First-principles data

According to r2SCAN meta-GGA, CoNiSi₄ (#123) has a density of states within about 0.2 eV of the Fermi level of 0.175 states/eV per atom. According to revTPSS, MgSnPAs (#160) (remark: doubtful) has a density of states within about 0.2 eV of the Fermi level of 0.093 states/eV per atom. At the GGA-PBEsol level, NbRh (#123) shows a density of states within about 0.2 eV of the Fermi level of 0.843 states/eV per atom, a mean Fermi velocity of 5.903 10⁵ m/s, a Drude plasma energy (mean over directions) of 7.465 eV, a Drude plasma energy (in the basal plane) of 7.409 eV, a Drude plasma energy (along c) of 7.575 eV and a resistivity times mean free path, ρλ (mean over directions) of 5.809 10⁻¹⁶ Ω m². According to r2SCAN meta-GGA, AgIn2 (R3m) (+1.5% uniaxial strain along [11-20]) (remark: doubtful: the cells may differ in a second way, such as a distortion that only some of them made, so their differences needn't come from the stated change) has a density of states within about 0.2 eV of the Fermi level of 0.364 states/eV per atom. According to revPBE, AlVGe₂ (#160) has a density of states within about 0.2 eV of the Fermi level of 0.718 states/eV per atom and a mean Fermi velocity of 4.414 10⁵ m/s. At the DFT-LDA level, AgTe₃ (#229) (+1.5% uniaxial strain along [111]) (remark: doubtful) shows a density of states within about 0.2 eV of the Fermi level of 0.383 states/eV per atom and a mean Fermi velocity of 8.463 10⁵ m/s. At the GGA-PBE level, Ag₃Cd (#58) (+1% biaxial strain in the (100) plane, other dimensions held) shows a density of states within about 0.2 eV of the Fermi level of 0.290 states/eV per atom, an energy relative to the unstrained cell of 2.081 meV/atom and a mean in-plane stress, positive in tension of 1.687 GPa. At the rev-vdW-DF2 level, W₄Mo (#166) shows a density of states within about 0.2 eV of the Fermi level of 0.507 states/eV per atom. At the GGA-PBE level, PtNiGe2 (Pmc21) (+2.4% biaxial strain in the (001) plane) shows a density of states within about 0.2 eV of the Fermi level of 0.361 states/eV per atom, an energy relative to the unstrained cell of 8.527 meV/atom and a mean in-plane stress, positive in tension of 3.739 GPa. According to revPBE, SbAlP₂ (#115) has a density of states within about 0.2 eV of the Fermi level of 0.355 states/eV per atom and a mean Fermi velocity of 5.041 10⁵ m/s. According to GGA-PBEsol, Ti2MoPtSi4 (Pm) (+3% biaxial strain in the (001) plane) (remark: doubtful: the average over energy may be far from the value at the Fermi level itself, and can even change the other way) has a density of states within about 0.2 eV of the Fermi level of 0.713 states/eV per atom. According to GGA-PBEsol, MnNiP (#189) has a density of states within about 0.2 eV of the Fermi level of 0.612 states/eV per atom, a spin polarisation near the Fermi level of -65.54 % and a largest spin moment on one atom of 2.245 μB. According to DFT-LDA, TaNiAl2 (I4/mmm) (at 4.5 GPa) has a density of states within about 0.2 eV of the Fermi level of 0.783 states/eV per atom and a mean Fermi velocity of 2.761 10⁵ m/s. According to LAK, AgNiCuAl (#99) has a density of states within about 0.2 eV of the Fermi level of 0.371 states/eV per atom. At the GGA-PBEsol level, AlB₂P₂As (#156) (+3% biaxial strain in the (10-10) plane) shows a density of states within about 0.2 eV of the Fermi level of 0.261 states/eV per atom, an energy relative to the unstrained cell of 22.48 meV/atom and a mean in-plane stress, positive in tension of 7.849 GPa. At the DFT-LDA level, NbTaB₂ (#123) shows a density of states within about 0.2 eV of the Fermi level of 0.207 states/eV per atom and a mean Fermi velocity of 5.426 10⁵ m/s. At the AM05 level, ThPd₂Si₂ (#139) (+2.4% biaxial strain in the (001) plane) shows a density of states within about 0.2 eV of the Fermi level of 0.427 states/eV per atom, an energy relative to the unstrained cell of 11.64 meV/atom and a mean in-plane stress, positive in tension of 4.261 GPa. At the SCAN level, TiCoPtAl (#99) shows a density of states within about 0.2 eV of the Fermi level of 0.683 states/eV per atom and a mean Fermi velocity of 3.652 10⁵ m/s. According to RPBE+SOC, HfTaN₂ (#187) (+1.5% uniaxial strain along [0001], other dimensions held) has a density of states within about 0.2 eV of the Fermi level of 0.304 states/eV per atom and a mean Fermi velocity of 4.947 10⁵ m/s. At the GGA-PBE level, distrontium rhodate (#139) (at 3 GPa) shows a density of states within about 0.2 eV of the Fermi level of 0.429 states/eV per atom, a spin polarisation near the Fermi level of -43.38 % and a largest spin moment on one atom of 0.651 μB. According to DFT-LDA, WReTe₄ (#187) has a density of states within about 0.2 eV of the Fermi level of 0.628 states/eV per atom, a spin polarisation near the Fermi level of 5.78 % and a largest spin moment on one atom of 0.155 μB. At the LDA+SOC level, GaAlAs₂ (#164) shows a density of states within about 0.2 eV of the Fermi level of 0.378 states/eV per atom and a mean Fermi velocity of 7.083 10⁵ m/s. At the GGA-PBE level, LiCa₂Tl (#225) shows a density of states within about 0.2 eV of the Fermi level of 0.519 states/eV per atom and a mean Fermi velocity of 3.510 10⁵ m/s. According to r2SCAN meta-GGA, millerite (nickel sulphide) has a density of states within about 0.2 eV of the Fermi level of 0.471 states/eV per atom. At the GGA-PBE level, L12 AuCu3 (Pm-3m) (at 16 GPa) shows a density of states within about 0.2 eV of the Fermi level of 0.230 states/eV per atom and a mean Fermi velocity of 8.978 10⁵ m/s. At the revTPSS level, V₂GeO (#65) shows a density of states within about 0.2 eV of the Fermi level of 0.655 states/eV per atom. According to GGA-PBEsol, Sb2AlP2As (P3m1) has a density of states within about 0.2 eV of the Fermi level of 0.091 states/eV per atom. At the optB88-vdW level, SiSn (#221) shows a density of states within about 0.2 eV of the Fermi level of 0.569 states/eV per atom, a mean Fermi velocity of 13.43 10⁵ m/s and an energy relative to the I-4m2 structure of 137.3 meV/atom. At the GGA-PBE level, Si₃C (#31) shows a density of states within about 0.2 eV of the Fermi level of 0.127 states/eV per atom. At the PBEsol+D3 level, GeSi₃C₆ (#8) (+2% biaxial strain in the (001) plane) shows a density of states within about 0.2 eV of the Fermi level of 0.154 states/eV per atom. According to LAK, Fe2Co2N (P4/mmm) has a density of states within about 0.2 eV of the Fermi level of 0.493 states/eV per atom, a spin polarisation near the Fermi level of -79.89 % and a largest spin moment on one atom of 2.903 μB. According to RPBE, cubic perovskite barium ruthenium trioxide has a density of states within about 0.2 eV of the Fermi level of 0.438 states/eV per atom, a spin polarisation near the Fermi level of -9.10 % and a largest spin moment on one atom of 1.472 μB.